{"compound": "Ir6In2Sn3B2", "space_group": "P-62m", "system": "hydrogen interstitial", "method": "DFT-LDA", "binding energy of one added H atom [eV]": 0.03, "volume that one added H atom takes up [Å³]": 4.2, "change of the cell's net moment with one H atom added [μB]": 0.00}
{"compound": "calcite-type AlBO3", "system": "hydrogen interstitial", "method": "DFT (r2SCAN)", "binding energy of one added H atom [eV]": -3.46, "volume that one added H atom takes up [Å³]": 3.0, "change of the cell's net moment with one H atom added [μB]": 1}
{"compound": "PrNi4In", "space_group": "F-43m", "system": "hydrogen interstitial", "method": "DFT (r2SCAN)", "remark": "4f moments left out", "binding energy of one added H atom [eV]": 0.41, "volume that one added H atom takes up [Å³]": 4.3, "change of the cell's net moment with one H atom added [μB]": 0.00}
{"compound": "TbNi2B2C", "space_group": "I4/mmm", "system": "hydrogen interstitial", "method": "DFT (r2SCAN)", "remark": "4f moments left out", "binding energy of one added H atom [eV]": -0.64, "volume that one added H atom takes up [Å³]": 3.7, "change of the cell's net moment with one H atom added [μB]": 0.00}
{"compound": "LaErAl4", "space_group": "P-3m1", "system": "hydrogen interstitial", "method": "DFT (r2SCAN)", "remark": "4f moments left out", "binding energy of one added H atom [eV]": -0.05, "volume that one added H atom takes up [Å³]": 4.1, "change of the cell's net moment with one H atom added [μB]": 0.00}
{"compound": "ScCoGa5", "space_group": "P4/mmm", "system": "hydrogen interstitial", "method": "DFT (r2SCAN)", "binding energy of one added H atom [eV]": -0.70, "volume that one added H atom takes up [Å³]": 3.3, "change of the cell's net moment with one H atom added [μB]": 0.00}
{"compound": "ScAl6", "space_group": "Cmmm", "system": "hydrogen interstitial", "method": "DFT (r2SCAN)", "binding energy of one added H atom [eV]": -0.52, "volume that one added H atom takes up [Å³]": 3.3, "change of the cell's net moment with one H atom added [μB]": 0.00}
{"compound": "Y2NiGa", "space_group": "Amm2", "system": "hydrogen interstitial", "method": "DFT (r2SCAN)", "binding energy of one added H atom [eV]": 0.85, "volume that one added H atom takes up [Å³]": 2.9, "change of the cell's net moment with one H atom added [μB]": 0.00}
{"compound": "hexagonal TaB2", "system": "hydrogen interstitial", "method": "DFT (r2SCAN)", "binding energy of one added H atom [eV]": -2.64, "volume that one added H atom takes up [Å³]": 3.5, "change of the cell's net moment with one H atom added [μB]": 0.00}
{"compound": "CaAl6", "space_group": "P42/mnm", "system": "hydrogen interstitial", "method": "DFT (PBEsol)", "binding energy of one added H atom [eV]": -0.13, "volume that one added H atom takes up [Å³]": 1.7, "change of the cell's net moment with one H atom added [μB]": 0.00}
{"compound": "Rh7Ga8", "space_group": "Pm-3m", "system": "hydrogen interstitial", "method": "DFT (r2SCAN)", "binding energy of one added H atom [eV]": -0.81, "volume that one added H atom takes up [Å³]": 2.4, "change of the cell's net moment with one H atom added [μB]": 0.00}
{"compound": "BaCu2", "space_group": "P6/mmm", "system": "hydrogen interstitial", "method": "DFT (r2SCAN)", "binding energy of one added H atom [eV]": 0.22, "volume that one added H atom takes up [Å³]": -0.7, "change of the cell's net moment with one H atom added [μB]": 0.00}
{"compound": "NbNi2Si2", "space_group": "I4/mmm", "system": "hydrogen interstitial", "method": "DFT (r2SCAN)", "binding energy of one added H atom [eV]": -0.86, "volume that one added H atom takes up [Å³]": 2.7, "change of the cell's net moment with one H atom added [μB]": 0.00}
{"compound": "Gd3Y2Pt2Pb", "space_group": "Fmm2", "system": "hydrogen interstitial", "method": "DFT (r2SCAN)", "binding energy of one added H atom [eV]": 1.09, "volume that one added H atom takes up [Å³]": 0.8, "change of the cell's net moment with one H atom added [μB]": -0.30}
{"compound": "TbAl", "space_group": "Pbcm", "system": "interstitial H", "method": "DFT (r2SCAN)", "remark": "4f moments left out", "binding energy of one added H atom [eV]": 0.38, "volume that one added H atom takes up [Å³]": 2.1, "change of the cell's net moment with one H atom added [μB]": 0.00}
{"compound": "Lu2MgNiCd", "space_group": "P4mm", "system": "hydrogen interstitial", "method": "DFT (r2SCAN)", "binding energy of one added H atom [eV]": 0.47, "volume that one added H atom takes up [Å³]": 2.0, "change of the cell's net moment with one H atom added [μB]": 0.00}
{"compound": "TiNbSi3Sb", "space_group": "Cmcm", "system": "hydrogen interstitial", "method": "DFT (r2SCAN)", "binding energy of one added H atom [eV]": -1.16, "volume that one added H atom takes up [Å³]": 3.1, "change of the cell's net moment with one H atom added [μB]": 0.00}
{"compound": "LaRe4Al8", "space_group": "I4/mmm", "system": "hydrogen interstitial", "method": "DFT (r2SCAN)", "binding energy of one added H atom [eV]": 0.34, "volume that one added H atom takes up [Å³]": 1.0, "change of the cell's net moment with one H atom added [μB]": 0.00}
{"compound": "L12 LaPd3", "space_group": "Pm-3m", "system": "hydrogen interstitial", "method": "DFT (r2SCAN)", "binding energy of one added H atom [eV]": 0.15, "volume that one added H atom takes up [Å³]": 3.7, "change of the cell's net moment with one H atom added [μB]": 0.00}
{"compound": "Cu9Mg7Al9Te25", "space_group": "P1", "system": "hydrogen interstitial", "method": "DFT (r2SCAN)", "binding energy of one added H atom [eV]": -1.14, "volume that one added H atom takes up [Å³]": 3.2, "change of the cell's net moment with one H atom added [μB]": 0.00}
{"compound": "Zr3Ga5", "space_group": "Cmcm", "system": "interstitial H", "method": "DFT (r2SCAN)", "binding energy of one added H atom [eV]": -0.24, "volume that one added H atom takes up [Å³]": 2.2, "change of the cell's net moment with one H atom added [μB]": 0.00}
{"compound": "Ho2Ni2In", "space_group": "Cmmm", "system": "hydrogen interstitial", "method": "DFT (r2SCAN)", "remark": "4f moments left out", "binding energy of one added H atom [eV]": 0.39, "volume that one added H atom takes up [Å³]": 3.0, "change of the cell's net moment with one H atom added [μB]": 0.00}
{"compound": "Gd3Y2Pt2In", "space_group": "I-42m", "system": "hydrogen interstitial", "method": "DFT (r2SCAN)", "binding energy of one added H atom [eV]": 1.17, "volume that one added H atom takes up [Å³]": -1.0, "change of the cell's net moment with one H atom added [μB]": 0.36}
{"compound": "ScNiB4", "space_group": "Cmmm", "system": "hydrogen interstitial", "method": "DFT (r2SCAN)", "binding energy of one added H atom [eV]": -1.11, "volume that one added H atom takes up [Å³]": 2.3, "change of the cell's net moment with one H atom added [μB]": 0.00}